Simulation summary

crystal  symmetry  case  theory  remark  result
added Zn atom in a-HfO2  -  charge +2, Fermi level at mid-gap, mean over cells' lowest sites  HSE06 on r2SCAN geometries  not checked against measurements; a learned potential made the glass; the glass settled further in some cells  formation energy with μ_Zn set to the energy of an isolated Zn atom -1.78 eV
gaseous La(NMe2)3  -  name: tris(dimethylamido)lanthanum  G0W0@ωB97X-D3(BJ)//ωB97X-D3(BJ)  not checked against measurements  binding energy of the occupied level numbered 1 from the HOMO, degenerate sets counted once 7.2 eV; binding energy of the occupied level numbered 2 from the HOMO, degenerate sets counted once 7.7 eV; binding energy of the occupied level numbered 3 from the HOMO, degenerate sets counted once 9.7 eV; binding energy of the occupied level numbered 4 from the HOMO, degenerate sets counted once 10.1 eV; binding energy of the occupied level numbered 5 from the HOMO, degenerate sets counted once 12.3 eV; binding energy of the occupied level numbered 6 from the HOMO, degenerate sets counted once 12.6 eV
O_i near the o-Hf0.5Zr0.5O2(100)/a-SiO2 interface  -  5.6 Å into the orthorhombic Hf0.5Zr0.5O2 from interface 2, bonded to 2 Hf + 1 O at charge 0, bonded to 2 Hf + 1 Zr at charge -2  DFT-r2SCAN  one site in one model; shallow levels aren't counted  thermodynamically stable charge state at E_F = E_VBM of orthorhombic Hf0.5Zr0.5O2 0.00 e; stable charge state (E_F at CBM of orthorhombic Hf0.5Zr0.5O2) -2 e
wurtzite GaN with Mg on 12.5% of the cation sites and Sn on 12.5% of the cation sites  -  stress-free, one quasi-random Ga36Mg6Sn6N48 cell, uniform polarization reversal through the layered hexagonal structure  DFT-r2SCAN  not checked against measurements  ferroelectric switching barrier 374.6 meV per formula unit; energy of the polarization-reversed state with respect to the starting state, for a fixed dopant arrangement -1.7 meV per formula unit; switched charge density along c divided by two (P_s) 127.0 μC cm⁻²
reactant complex of the gas-phase ligand exchange Cu(hfac)(cod) + AlH3 → CuH(cod) + AlH2(hfac)  -  singlet; cod: 1,5-cyclooctadiene, hfac: hexafluoroacetylacetonate  ωB97X-D3(BJ)  -  d(Cu–O) for the bond broken by the reaction 2.13 Å; MBO of the Cu–O bond that breaks in the reaction 0.38; d(Al–H) for the bond broken by the reaction 1.67 Å; MBO of the Al–H bond that breaks in the reaction 0.62; separation of the copper and hydrogen atoms between which the reaction forms a bond 1.65 Å; MBO of the Cu–H bond that forms in the reaction 0.37
interstitial Ag in organosilicate glass (SiCOH) with a CH3/Si ratio of 2/3  -  charge +2, mean over cells' lowest sites  DFT-r2SCAN  this method missed its lab check; the glass is a bond-switching model  shortest interatomic distance from Ag 2.20 Å
chlorine substituting for oxygen in amorphous indium zinc oxide with In:Zn = 1:1  -  at an O site originally bonded to In at 2.10 Å, In at 2.14 Å, In at 2.17 Å, In at 2.18 Å  HSE06 (relaxed in HSE06)  a learned potential made the glass; not checked against measurements; one site in one model  Fermi level, counted upwards from the conduction band minimum, at which the ion takes two electrons and parts into a neutral O vacancy and a distant ion (charge +1) 0.47 eV
alpha-quartz SiO2  P3221  F on O's site next to Mg on Si's site, in its lowest form at each charge  DD-r2SCAN  not checked against measurements  relaxation volume in charge state -1 with the Fermi level at the valence band maximum 17.8 Å3; relaxation volume of the defect with charge -1, electron chemical potential at the CBM -2.9 Å3; linear strain dependence of the formation energy under in-plane biaxial tension on (001), defect charge -1, Fermi level pinned at the valence band edge -91 meV/%; strain sensitivity of the defect formation energy under [100] uniaxial tensile stress, signed minimum over orientations (q = -1, Fermi level at VBM) -60 meV/%; maximum strain derivative of the defect formation energy over orientations, uniaxial tension along [100], charge state -1, Fermi level at the VBM -1 meV/%
O vacancy–NH complex near the amorphous SiO2/amorphous InGaZnO4 interface (model 2)  -  0.5 Å into the amorphous InGaZnO4 from interface 1  DFT-HSE06  one site in one model; the passivant doesn't stay bonded at the defect; this method missed its lab check  isotropic N-14 hyperfine coupling constant of the atom with the largest spin density, charge state +5 42.3 MHz
an O vacancy with added H near the interface of amorphous HfO2 on amorphous SiO2  -  5.5 Å into the amorphous SiO2 from interface 1  DFT-HSE06  one site in one model; not checked against measurements  H binding energy at fixed charge state q = +1 (free-atom reference, positive = bound) 3.89 eV; H binding energy at fixed charge state q = 0 (free-atom reference, positive = bound) 0.24 eV; binding energy of H relative to a free H atom (positive if bound), Fermi level at midgap of amorphous HfO2 1.88 eV
cyclo[CH2CHCHCHCHCH] adsorbed on Al/Ru-terminated RuAl(110)  -  -  rev-vdW-DF2  -  q_ads (Bader) -0.62 e; ΔΦ (after minus before adsorption) at one adsorbate per 1.01 nm² -0.75 eV; top harmonic vibrational frequency of the adsorbed species 3066 cm⁻¹
bilayer of GaSe-type GaInSe2 (Se-Ga-In-Se from the bottom) in AbbA CbbC stacking  -  sites lettered from the bottom, anions in capitals  r2SCAN+rVV10  -  van der Waals gap (distance between facing atomic planes) 3.196 Å; ω_LBM (rigid layers) 22.3 cm⁻¹
heavily zinc-doped InAlP2 (P-4m2) with 12.5% aluminum-site substitution (1.4×10²¹ cm⁻³)  -  ordered alloy, periodic array of neutral dopants, at the undoped r2SCAN lattice, no spin-orbit coupling  TASK on r2SCAN geometries  not checked against measurements  energy of the conduction valley at 0.21 along Γ→Z above the CBM, undoped host 0.113 eV; change on doping in the energy of the conduction valley at 0.21 of the way from Γ to Z relative to the band edge -0.024 eV; separation of the R conduction valley above the conduction band edge in the pristine host 0.117 eV; doping-induced change in the R conduction-valley energy relative to the CBM -0.057 eV
amorphous In2O3  -  O atom (bonded to 3 In; 3.58 Å from the defect) at interstitial H (charge -1; as a hydroxyl; nearest metals In at 2.6 Å, In at 2.7 Å, In at 2.7 Å, In at 2.8 Å and In at 2.9 Å)  DFT-r2SCAN  such values missed their lab check; a learned potential made the glass; it may ionize in a larger cell; metals trap two of the electrons, and in HSE06 such forms are almost never as stable as charge +1; includes a lasting rearrangement of the glass  C_Q (e²qQ/h) of ¹⁷O 5.37 MHz; EFG tensor asymmetry 0.23
periclase (magnesia)  -  pair made of a substitutional Ti impurity at the Mg site and a substitutional Li impurity at the Mg site (Ti_{Mg}–Li_{Mg}), charge 0, spin 1/2, about Cs symmetry, nucleus: Ti with 6 O at 1.97 to 2.13 Å, part of the defect and with the most spin  DFT-HSE06  -  spin-up minus spin-down electron count in the atom's Voronoi cell 0.890 electrons; local s-channel spin population (PAW-sphere projection) 0.006 electrons; p-projected spin magnetization within the atom's PAW sphere 0.007 electrons; d-projected spin magnetization within the atom's PAW sphere 0.862 electrons
TiSi2 (titanium disilicide)  Cmcm, no. 63  P interstitial defect (P_{i}), another low site, P takes a site of Si and pushes that atom out, P next to 3 Si and 4 Ti, host Si displaced off the lattice sites, 0.35 Å from the nearest ideal Si site  DFT-r2SCAN  -  nearest P–Si separation 2.23 Å; nearest P–Ti separation 2.44 Å
a-Ga-Zn-O (cation ratio Ga:Zn = 1:2)  -  O atom (bonded to 1 Ga and 2 Zn; 2.87 Å from the defect) at interstitial H (charge -1; as H on metal; nearest metals Zn at 1.7 Å, Ga at 1.8 Å, Ga at 2.7 Å, Zn at 2.8 Å and Zn at 3.0 Å)  DFT-r2SCAN  not checked against measurements; a learned potential made the glass; usually not the lowest form at this charge; includes a lasting rearrangement of the glass; without the cell's charged background, about 0.2 eV higher per unit of positive charge; with the core hole its sign may differ  initial-state contribution to the O 1s binding energy shift from the average over O atoms in the defect-free film 0.06 eV; O 1s binding energy shift in the initial-state approximation, relative to the same atom without the defect -0.17 eV
2H-aluminium nitride  -  pair made of a substitutional Zr impurity at the Al site and a substitutional Mg impurity at the Al site (Zr_{Al}–Mg_{Al}), charge +1, spin 1/2, about Cs symmetry, nucleus: N with 4 Al at 1.89 Å, 2.9 Å from the atom with the most spin  DD-PBE0 on HSE06 geometries  -  a_iso(¹⁴N) 2.28 MHz; ¹⁴N dipolar HFCC A_dip (A∥ = A_iso + 2A_dip) 3.29 MHz; C_Q(¹⁴N) 0.40 MHz; spin-up minus spin-down electron count in the atom's Voronoi cell 0.058 electrons
clean Ni(111) single-crystal surface  -  ordered monolayer of the sulfonic acid C6H6O3S (R-SO3H → RSO3* + ½ H2, R = phenyl), 3.85 molecules per nm², 2 per cell  BEEF-vdW on rev-vdW-DF2 geometries  this kind of calculation missed its lab check; such changes were mostly too negative  WF shift vs. uncoated substrate -1.60 eV
asymmetric CSL grain boundary in bcc W (Σ = 27, 35.4°, (1 -4 1)/(-11 -4 5)) with an O interstitial  -  site ranked 63 of 88 from the most stable by a learned potential, 0.78 solute atoms per nm²  DFT-r2SCAN  not checked against measurements  energy of segregation from the most favorable bulk W site (negative for exothermic segregation) -0.83 eV
SiH2(NHtBu)2 adsorbed on bare Ti(0001)  -  coverage 0.64 per nm², reacted: split into SiC8H21N2 (on Ti) and H (on Ti), 1 Si-H bond opened  vdW-DF2  the same calculation in r2SCAN+rVV10 missed its lab check; other products may be lower  reactive adsorption energy from the gas (negative if exothermic) -2.75 eV
NbClF4···HCl precursor complex on the gas-phase protolysis pathway to NbCl2F3 + HF  -  singlet  ωB97X-D3(BJ)  -  separation of the hydrogen and fluorine atoms between which the reaction forms a bond 2.54 Å; MBO of the H–F bond that forms in the reaction 0.00
elementary step HCOOH* ⟶ COOH* + H* on a Ru(0001) surface precovered with trimethylenemethane, C(CH2)3, at 2.9 nm⁻²  -  1.02 nm² cell, tmm: trimethylenemethane  harmonic transition-state theory on optB88-vdW//rev-vdW-DF2  the same calculation in rev-vdW-DF2 missed its lab check on clean surfaces' barriers; the barrier may be far too high, as the top wasn't joined to the reactant; no saddle, as the path falls straight to the products  log10 of the forward rate coefficient in s⁻¹ at 200 °C 7.3; log10 of the forward rate coefficient in s⁻¹ at 300 °C 8.3; log10 of the forward rate coefficient in s⁻¹ at 400 °C 9.0; log10 k_b (s⁻¹ per site, unit coverages) at 300 °C 3.8
In-Ga-Zn oxide (amorphous, 1:3:2 metal atomic ratio)  -  O atom (bonded to 1 Ga and 3 Zn; 2.88 Å from the defect) at interstitial H (charge -1; as H on metal; nearest metals Zn at 1.6 Å, Ga at 1.9 Å, Ga at 2.7 Å, Zn at 2.7 Å and Zn at 3.6 Å)  HSE06 on r2SCAN geometries  such values missed their lab check; a learned potential made the glass; usually not the lowest form at this charge  C_Q (e²qQ/h) of ¹⁷O 3.49 MHz